| compound | case | theory | remark | result |
|---|---|---|---|---|
| a-SiO$_2$ with a surface OH coverage of 4.1 per nm² | Mo(CO)6 adsorbed on a full inhibitor layer of butyltrihydroxysilane (bound by Si(nBu)(OH)3 + H* → SiC4H11O2* + H2O; 2.8 per nm²), less one molecule per cell,, 1.45 nm² periodic slab model | transition-state theory on r2SCAN+rVV10 | not checked against measurements; one patch of a glass that a learned potential made; the slab has a lower form; with estimated vibrations | molecular desorption activation energy from the local Arrhenius slope at 250 °C 0.68 eV; log10(ν$_{des}$ / s⁻¹) for desorption of the intact molecule at 250 °C 16.4; decadic logarithm of the molecular desorption rate constant in s⁻¹ at 150 °C 8.3; decadic logarithm of the molecular desorption rate constant in s⁻¹ at 250 °C 9.9; decadic logarithm of the molecular desorption rate constant in s⁻¹ at 350 °C 10.9 |
| clean TiN(100) | tricarbonyl(trimethylenemethane)ruthenium adsorbed on a full inhibitor layer of trichloro(propyl)silane (bound by Si(nPr)Cl3 → SiC3H7Cl2* + Cl*; 1.7 per nm²), less one molecule per cell,, 1.78 nm² periodic slab model | transition-state theory on r2SCAN+rVV10 | not checked against measurements; its electronic state is in doubt; with estimated vibrations | molecular desorption activation energy from the local Arrhenius slope at 250 °C 1.29 eV; log10(ν$_{des}$ / s⁻¹) for desorption of the intact molecule at 250 °C 19.3; decadic logarithm of the molecular desorption rate constant in s⁻¹ at 150 °C 4.0; decadic logarithm of the molecular desorption rate constant in s⁻¹ at 250 °C 6.9; decadic logarithm of the molecular desorption rate constant in s⁻¹ at 350 °C 8.9 |
| amorphous Si2N2O with 1.7 NH2, 3.4 OH and 3.4 NH per nm² | PCl3 adsorbed, 1.18 nm² cell | transition-state theory on ωB97M-V//r2SCAN+rVV10 | not checked against measurements; one patch of a glass that a learned potential made; the slab has a lower form | molecular desorption activation energy from the local Arrhenius slope at 250 °C 0.46 eV; decadic logarithm of the molecular desorption rate constant in s⁻¹ at 150 °C 10.6; decadic logarithm of the molecular desorption rate constant in s⁻¹ at 250 °C 11.7; decadic logarithm of the molecular desorption rate constant in s⁻¹ at 350 °C 12.4; decadic logarithm of the molecular desorption rate constant in s⁻¹ at 450 °C 12.8 |
| bare (110) face of molybdenum | MoCl5 adsorbed on a full inhibitor layer of imidazole (bound by imidazole → C3H3N2* + ½ H2; 5.9 per nm²), less one molecule per cell,, 1.54 nm² periodic slab model | transition-state theory on rev-vdW-DF2//r2SCAN+rVV10 | not checked against measurements; each molecule is taken to wait as the bound ion; the adsorbed precursor is ionized, so this holds only at about one per cell; with estimated vibrations | molecular desorption activation energy from the local Arrhenius slope at 400 °C 3.34 eV; decadic logarithm of the molecular desorption rate constant in s⁻¹ at 250 °C -15.4; decadic logarithm of the molecular desorption rate constant in s⁻¹ at 400 °C -8.2; decadic logarithm of the molecular desorption rate constant in s⁻¹ at 550 °C -3.6 |
| bare (111) face of copper | RuO4 adsorbed on a full inhibitor layer of (dimethylamino)dimethyl(octyl)silane (bound by SiMe2(nOct)(NMe2) → SiC12H28N* + ½ H2; 1.3 per nm²), less one molecule per cell,, 1.48 nm² periodic slab model | transition-state theory on r2SCAN+rVV10 | not checked against measurements; with estimated vibrations | molecular desorption activation energy from the local Arrhenius slope at 250 °C 3.91 eV; log10(ν$_{des}$ / s⁻¹) for desorption of the intact molecule at 250 °C 17.0; decadic logarithm of the molecular desorption rate constant in s⁻¹ at 150 °C -29.6; decadic logarithm of the molecular desorption rate constant in s⁻¹ at 250 °C -20.6; decadic logarithm of the molecular desorption rate constant in s⁻¹ at 350 °C -14.6 |
| a-Al$_2$O$_3$ with a surface OH coverage of 7.2 per nm² | WF6 adsorbed, 1.11 nm² periodic slab model | transition-state theory on HSE06-D3(BJ)//r2SCAN+rVV10 | not checked against measurements; includes a surface proton's move; one patch of a glass that a learned potential made; the slab has a lower form | molecular desorption activation energy from the local Arrhenius slope at 250 °C 1.73 eV; decadic logarithm of the molecular desorption rate constant in s⁻¹ at 150 °C -2.0; decadic logarithm of the molecular desorption rate constant in s⁻¹ at 250 °C 1.9; decadic logarithm of the molecular desorption rate constant in s⁻¹ at 350 °C 4.6; decadic logarithm of the molecular desorption rate constant in s⁻¹ at 450 °C 6.5 |
| bare (110) face of tungsten | (cyclopentadienyl)tris(dimethylamido)hafnium adsorbed on a full inhibitor layer of C6H6 (bound by C6H6 → C6H5* + ½ H2; 2.7 per nm²), 1.48 nm² periodic slab model | transition-state theory on optB88-vdW//r2SCAN+rVV10 | not checked against measurements; with estimated vibrations | molecular desorption activation energy from the local Arrhenius slope at 250 °C 0.94 eV; decadic logarithm of the molecular desorption rate constant in s⁻¹ at 150 °C 7.9; decadic logarithm of the molecular desorption rate constant in s⁻¹ at 250 °C 10.0; decadic logarithm of the molecular desorption rate constant in s⁻¹ at 350 °C 11.5 |
| a-Si$_3$N$_4$ with an areal density of 4.3 per nm² for NH$_2$ and 4.3 per nm² for NH | bis(tert-butylimido)bis(dimethylamido)molybdenum adsorbed, 2.33 nm² periodic slab model | transition-state theory on rev-vdW-DF2//r2SCAN+rVV10 | not checked against measurements; one patch of a glass that a learned potential made; the slab has a lower form | molecular desorption activation energy from the local Arrhenius slope at 250 °C 0.82 eV; decadic logarithm of the molecular desorption rate constant in s⁻¹ at 150 °C 9.2; decadic logarithm of the molecular desorption rate constant in s⁻¹ at 250 °C 11.1; decadic logarithm of the molecular desorption rate constant in s⁻¹ at 350 °C 12.3 |
| a-HfO$_2$ with a surface OH coverage of 6.7 per nm² | (cyclopentadienyl)tris(dimethylamido)hafnium adsorbed on a full inhibitor layer of butylphosphonic acid (bound by BuPO3H2 + OH* → PC4H10O3* + H2O; 3.3 per nm²), 1.19 nm² periodic slab model | transition-state theory on r2SCAN+rVV10 | not checked against measurements; one patch of a glass that a learned potential made; with estimated vibrations | molecular desorption activation energy from the local Arrhenius slope at 250 °C 0.74 eV; log10(ν$_{des}$ / s⁻¹) for desorption of the intact molecule at 250 °C 19.1; decadic logarithm of the molecular desorption rate constant in s⁻¹ at 150 °C 10.3; decadic logarithm of the molecular desorption rate constant in s⁻¹ at 250 °C 12.0 |
| a-InGaZnO$_4$ with a surface OH coverage of 6.9 per nm² | MoO2Cl2 adsorbed on a full inhibitor layer of aniline (bound by aniline + OH* → C6H6N* + H2O; 4.3 per nm²), 1.16 nm² periodic slab model | transition-state theory on r2SCAN+rVV10 | not checked against measurements; one patch of a glass that a learned potential made; the slab has a lower form; with estimated vibrations | molecular desorption activation energy from the local Arrhenius slope at 400 °C 0.48 eV; log10(ν$_{des}$ / s⁻¹) for desorption of the intact molecule at 400 °C 16.4; decadic logarithm of the molecular desorption rate constant in s⁻¹ at 250 °C 11.7; decadic logarithm of the molecular desorption rate constant in s⁻¹ at 400 °C 12.8 |
| a-TiO$_2$ with a surface OH coverage of 4.1 per nm² | dicarbonyl(methylcyclopentadienyl)(nitrosyl)molybdenum adsorbed, 1.46 nm² periodic slab model | transition-state theory on rev-vdW-DF2//r2SCAN+rVV10 | not checked against measurements; one patch of a glass that a learned potential made | molecular desorption activation energy from the local Arrhenius slope at 250 °C 0.69 eV; decadic logarithm of the molecular desorption rate constant in s⁻¹ at 150 °C 9.9; decadic logarithm of the molecular desorption rate constant in s⁻¹ at 250 °C 11.5; decadic logarithm of the molecular desorption rate constant in s⁻¹ at 350 °C 12.6 |
| bare Ru(0001) | ethanol adsorbed, 1.01 nm² cell | transition-state theory on optB88-vdW//r2SCAN+rVV10 | not checked against measurements | molecular desorption activation energy from the local Arrhenius slope at 250 °C 0.77 eV; decadic logarithm of the molecular desorption rate constant in s⁻¹ at 150 °C 7.2; decadic logarithm of the molecular desorption rate constant in s⁻¹ at 250 °C 9.0; decadic logarithm of the molecular desorption rate constant in s⁻¹ at 350 °C 10.2; decadic logarithm of the molecular desorption rate constant in s⁻¹ at 450 °C 11.0 |
| Cu$_2$O(100) with bridging OH at an areal density of 5.6/nm², standing in for copper's native oxide | tetrakis(dimethylamido)molybdenum adsorbed, 1.43 nm² periodic slab model | transition-state theory on r2SCAN+rVV10 | not checked against measurements | molecular desorption activation energy from the local Arrhenius slope at 250 °C 1.04 eV; log10(ν$_{des}$ / s⁻¹) for desorption of the intact molecule at 250 °C 18.1; decadic logarithm of the molecular desorption rate constant in s⁻¹ at 150 °C 5.8; decadic logarithm of the molecular desorption rate constant in s⁻¹ at 250 °C 8.1; decadic logarithm of the molecular desorption rate constant in s⁻¹ at 350 °C 9.7; decadic logarithm of the molecular desorption rate constant in s⁻¹ at 450 °C 10.9 |
| a-Ta$_2$O$_5$ with a surface OH coverage of 4.7 per nm² | bis(acetylacetonato)dicarbonylruthenium adsorbed, 1.27 nm² periodic slab model | transition-state theory on r2SCAN+rVV10 | not checked against measurements; crowded by its periodic images; one patch of a glass that a learned potential made; the slab has a lower form | molecular desorption activation energy from the local Arrhenius slope at 250 °C 1.64 eV; log10(ν$_{des}$ / s⁻¹) for desorption of the intact molecule at 250 °C 21.3; decadic logarithm of the molecular desorption rate constant in s⁻¹ at 150 °C 1.8; decadic logarithm of the molecular desorption rate constant in s⁻¹ at 250 °C 5.5; decadic logarithm of the molecular desorption rate constant in s⁻¹ at 350 °C 8.0; decadic logarithm of the molecular desorption rate constant in s⁻¹ at 450 °C 9.9 |
| clean C54-TiSi$_2$(001) | tricarbonyl(trimethylenemethane)ruthenium adsorbed on a full inhibitor layer of (dimethylamino)trimethylsilane (bound by SiMe3(NMe2) → SiC3H9* + C2H6N*; 1.3 per nm²), less one molecule per cell,, 1.57 nm² periodic slab model | transition-state theory on optB88-vdW//r2SCAN+rVV10 | not checked against measurements; the adsorbed molecule has taken so much charge that it has all but reacted; the slab has a lower form; with estimated vibrations | molecular desorption activation energy from the local Arrhenius slope at 250 °C 2.89 eV; decadic logarithm of the molecular desorption rate constant in s⁻¹ at 150 °C -15.2; decadic logarithm of the molecular desorption rate constant in s⁻¹ at 250 °C -8.6; decadic logarithm of the molecular desorption rate constant in s⁻¹ at 350 °C -4.2 |